First-principles data

Within r²SCAN, tetragonal SrNi4SbAs2 (P4/mmm) is found to have an atomic volume of 17.7 A^3/atom.
Within r²SCAN, tetragonal LaMg6Sn2 (P4/mmm) is found to have an ε″ (interband, 0.5 eV) of 76, an ε″ (interband, 0.75 eV) of 65, an ε″ (interband, 1 eV) of 48, an ε″ (interband, 1.25 eV) of 36, an ε″ (interband, 1.5 eV) of 36 and an ε″ (interband, 2 eV) of 24.